crystal, space group, system, theory, remark, result
cubic AsIn, F-43m, "neutral V_In defect, 32-atom cell", DFT-PBEsol, "doubtful: the moment doesn't fit the electron count, so bands are partly filled on this k-mesh", total spin moment ms of the cell 1.449 μB; largest local magnetic moment (spin contribution) 0.087 μB
Ge3N4, I-43d, "neutral Ge vacancy, 28-atom cell", DFT-PBE, -, total spin moment ms of the cell 4.001 μB